DFT results

ordered Cd0.8Zn0.2S0.6Se0.4(100) surface (space group Imm2), film thickness 6.2 Å
functional: PET-OMAD-S (machine-learned potential)
surface energy: 0.40 J/m²

B27 TiSi(001) surface, film thickness 9.9 Å
functional: LDA (VWN)
remark: doubtful: it includes the strain energy of another functional's geometry
surface energy: 2.85 J/m²

FeCo2Ni2(110) surface (space group I4/mmm), film thickness 3.5 Å
functional: PET-OMat-S (machine-learned potential)
surface energy: 2.40 J/m²

TaWMo2(110) surface (space group Fm-3m), film thickness 4.5 Å
functional: PET-OMat-S (machine-learned potential)
surface energy: 2.73 J/m²

rutile SnO2(001) surface, film thickness 8.0 Å
functional: GGA-PBEsol
surface energy: 2.09 J/m²

ordered Sc0.5Ga0.25Al0.25N(110) surface (space group P4/mmm), film thickness 6.5 Å
functional: SCAN
remark: doubtful: it includes the strain energy of another functional's geometry
surface energy: 1.10 J/m²

ordered Si0.5Ge0.5O2(100) surface (space group Cmmm), film thickness 9.2 Å
functional: revPBE
remark: doubtful: it includes the strain energy of another functional's geometry
surface energy: 1.06 J/m²

NiCuAl(010) surface (space group Cm), film thickness 5.5 Å
functional: EAM (force field)
surface energy: 1.56 J/m²

HfO2 (space group Pbca), (001) surface, 10.1 Å film
functional: MACE-MPA-0 (machine-learned potential)
surface energy: 1.48 J/m²

NaInTe2(101) surface (space group I4/mcm), film thickness 10.8 Å
functional: GGA-PBEsol
surface energy: 0.42 J/m²

VTaC2 (space group P4/mmm), (110) surface, 6.5 Å film
functional: LDA
remark: doubtful: it includes the strain energy of another functional's geometry
surface energy: 1.95 J/m²

Co2GaAs(100) surface (space group P21), film thickness 9.3 Å
functional: GGA-PBE
surface energy: 1.57 J/m²